GaEt3 adsorbed on Si(100)-(2×1), with one Cl on each dimer atom, coverage 0.85 per nm², reacted: split into GaC4H10Cl (with Cl from the surface, unbound) and C2H5 (on Si), 1 Ga-C bond opened | rev-vdW-DF2//r²SCAN+rVV10 (remark: not checked against measurements; other products may be lower) | ΔE_ads, reactive, from the gas phase (exothermic < 0) -1.30 eV
BH₃ adsorbate on a hydroxylated TiO₂(001) anatase surface with a terminal OH coverage of 4.7 per nm², coverage 0.78 per nm², reacted: split into BH (on O) and H2 (unbound), 2 B-H bonds opened and 1 H-H bond formed | RPBE-D3//r²SCAN+rVV10 (remark: not checked against measurements; electrons probably enter the slab's conduction band, so it's sensitive to the cell and method; the real surface's reconstruction is left out; counts from the monomer, though the vapour can be largely dimers; other products may be lower) | ΔE_ads, reactive, from the gas phase (exothermic < 0) -1.35 eV
GaCl3 adsorbed on Ir(111), with a quarter layer of O in fcc hollows (2×2), coverage 0.98 per nm², reacted: split into GaCl2 (on Ir) and Cl (on Ir), 1 Ga-Cl bond opened | r²SCAN+rVV10 (remark: not checked against measurements; counts from the monomer, though the vapour can be largely dimers; other products may be lower) | ΔE_ads, reactive, from the gas phase (exothermic < 0) -2.39 eV
CF adsorbed on fluorinated α-Al2O3(0001), with 15.3 bridging F per nm², coverage 0.73 per nm², reacted: CF2 (with F from the surface, on Al) | HSE06-D3//r²SCAN+rVV10 (remark: not checked against measurements; other products may be lower) | ΔE_ads, reactive, from the gas phase (exothermic < 0) -0.24 eV
1,3-dimethylimidazol-2-ylidene adsorbed on amorphous SiO2 with 2.1 OSiMe3 and 2.1 OH per nm², coverage 0.69 per nm², reacted: C5H9N2 (with H from the surface, unbound) | ωB97M-V//r²SCAN+rVV10 (remark: not checked against measurements; one small patch, and a learned potential made the glass; the surface is metastable, as it has a lower form; other products may be lower) | ΔE_ads, reactive, from the gas phase (exothermic < 0) -1.61 eV
CF(ads) on surface-fluorinated monoclinic-phase HfO₂(-111) with 18.3 F per 100 Å², coverage 0.76 per nm², reacted: CF2 (with F from the surface, on Hf) | ωB97M-V//r²SCAN+rVV10 (remark: not checked against measurements; the surface is metastable, as it has a lower form; other products may be lower) | ΔE_ads, reactive, from the gas phase (exothermic < 0) -0.95 eV
B2H6 adsorbed on bare bixbyite Y2O3(111), coverage 0.52 per nm², reacted: split into BH4 (on Y) and BH2 (on O), 2 B-H bonds opened | RPBE-D3//r²SCAN+rVV10 (remark: not checked against measurements; other products may be lower) | ΔE_ads, reactive, from the gas phase (exothermic < 0) -2.36 eV
HCl on amorphous Si₂N₂O with NH₂, OH and NH surface densities of 1.7, 3.4 and 3.4 nm⁻², coverage 0.85 per nm², reacted: split into Cl (unbound) and H (on N), 1 Cl-H bond opened | rev-vdW-DF2//r²SCAN+rVV10 (remark: not checked against measurements; one small patch, and a learned potential made the glass; the surface is metastable, as it has a lower form; other products may be lower) | ΔE_ads, reactive, from the gas phase (exothermic < 0) -0.99 eV
otherwise bare GaN(10-10) slab with adsorbed GaMe3, coverage 1.01 per nm², reacted: split into GaCH3 (on Ga and N) and 2 × CH3 (on Ga), 2 Ga-C bonds opened | RPBE-D3//r²SCAN+rVV10 (remark: not checked against measurements; other products may be lower) | ΔE_ads, reactive, from the gas phase (exothermic < 0) -2.37 eV
AlMe2(OiPr) adsorbed on bare Si0.5Ge0.5(100), with buckled dimers (p(2×2)), coverage 0.82 per nm², reacted: split into AlC4H10O (on Ge and Si) and CH3 (on Si), 1 Al-C bond opened | ωB97M-V//r²SCAN+rVV10 (remark: the same calculation in r2SCAN+rVV10 missed its lab check; one random arrangement of the alloy; counts from the monomer, though the vapour can be largely dimers; other products may be lower) | ΔE_ads, reactive, from the gas phase (exothermic < 0) -3.50 eV
Ta(NMe2)5 adsorbed on bare β-Ga2O3(010), coverage 0.73 per nm², reacted: split into TaC8H24N4 (on Ga and O) and C2H6N (on Ga), 1 Ta-N bond opened | RPBE-D3//r²SCAN+rVV10 (remark: not checked against measurements; the surface is metastable, as it has a lower form; other products may be lower) | ΔE_ads, reactive, from the gas phase (exothermic < 0) -4.32 eV
HCl/TaC(100) adsorption system with a bare substrate, coverage 0.78 per nm², reacted: split into Cl (on Ta) and H (on Ta), 1 Cl-H bond opened | r²SCAN+rVV10 (remark: this method missed its lab check; other products may be lower) | ΔE_ads, reactive, from the gas phase (exothermic < 0) -1.84 eV
adsorbed F₂ on bare Ti(0001), coverage 0.84 per nm², reacted: split into 2 × F (on Ti), 1 F-F bond opened | rev-vdW-DF2 (remark: the same calculation in r2SCAN+rVV10 missed its lab check; the program warned about an electronic state) | ΔE_ads, reactive, from the gas phase (exothermic < 0) -11.11 eV
trimethylaluminium on clean Mo(110), coverage 0.89 per nm², reacted: split into AlC2H6 (on Mo) and CH3 (on Mo), 1 Al-C bond opened | r²SCAN+rVV10 (remark: this method missed its lab check; counts from the monomer, though the vapour can be largely dimers; other products may be lower) | ΔE_ads, reactive, from the gas phase (exothermic < 0) -2.64 eV
AlMe2(OiPr) adsorbed on bare NiSi(010), in the setting Pnma, whose b is the shortest axis, coverage 0.44 per nm², reacted: split into AlC4H10O (on Ni and Si) and CH3 (on Si), 1 Al-C bond opened | vdW-DF2 (remark: not checked against measurements; the thin slab distorts; counts from the monomer, though the vapour can be largely dimers; the surface is metastable, as it has a lower form; other products may be lower) | ΔE_ads, reactive, from the gas phase (exothermic < 0) -1.97 eV
AlHMe2 adsorbed on bare CoSi2(111), ending in a Si-Co-Si trilayer, coverage 0.91 per nm², reacted: split into AlCH3 (on Co and Si), H (on Co and Si) and CH3 (on Si), 1 Al-H and 1 Al-C bonds opened | vdW-DF2 (remark: not checked against measurements; counts from the monomer, though the vapour can be largely dimers; other products may be lower) | ΔE_ads, reactive, from the gas phase (exothermic < 0) -1.60 eV
O₃ on bare θ-TaN(0001) with an Ta outermost layer, coverage 1.12 per nm², reacted: split into 3 × O (on Ta), 2 O-O bonds opened | vdW-DF2 (remark: the same calculation in r2SCAN+rVV10 missed its lab check; the surface is metastable, as it has a lower form) | ΔE_ads, reactive, from the gas phase (exothermic < 0) -17.78 eV
HfCp(NMe2)3 adsorbed on bare TiN(111), ending in Ti, coverage 0.68 per nm², reacted: split into HfC11H20N3 (on Ti) and 3 × H (on Ti), 3 Hf-C and 4 C-H bonds opened and 1 Hf-H bond formed | vdW-DF2 (remark: the same calculation in r2SCAN+rVV10 missed its lab check; other products may be lower) | ΔE_ads, reactive, from the gas phase (exothermic < 0) -7.68 eV
O₃ on a Ge(100)-(2×1) slab whose dimer atoms each carry one Cl, coverage 0.78 per nm², reacted: split into 3 × O (on Ge), 2 O-O bonds opened | ωB97M-V//r²SCAN+rVV10 (remark: not checked against measurements; other products may be lower) | ΔE_ads, reactive, from the gas phase (exothermic < 0) -9.22 eV
GeCl4 adsorbed on bare C54-TiSi2(001), coverage 0.64 per nm², reacted: split into Ge (on Si) and 4 × Cl (on Ti), 4 Ge-Cl bonds opened | optB88-vdW (remark: not checked against measurements; the thin slab distorts; the surface is metastable, as it has a lower form) | ΔE_ads, reactive, from the gas phase (exothermic < 0) -6.78 eV
TiCl₄ adsorbate on a bare m-ZrO₂(001) slab, coverage 0.93 per nm², reacted: split into TiCl3 (on O and Zr) and Cl (on Zr), 1 Ti-Cl bond opened | r²SCAN+rVV10 (remark: not checked against measurements; the surface is metastable, as it has a lower form; other products may be lower) | ΔE_ads, reactive, from the gas phase (exothermic < 0) -4.07 eV
XeF2 adsorbed on bare Pt(111), coverage 0.94 per nm², reacted: split into Xe (on Pt) and 2 × F (on Pt), 2 Xe-F bonds opened | rev-vdW-DF2 (remark: the same calculation in r2SCAN+rVV10 missed its lab check; other products may be lower) | ΔE_ads, reactive, from the gas phase (exothermic < 0) -2.58 eV
adsorbed GeH₄ on bare Rh(111), coverage 1.01 per nm², reacted: split into GeH (on Rh) and 3 × H (on Rh), 3 Ge-H bonds opened | RPBE (remark: the same calculation in r2SCAN+rVV10 missed its lab check) | ΔE_ads, reactive, from the gas phase (exothermic < 0) -2.81 eV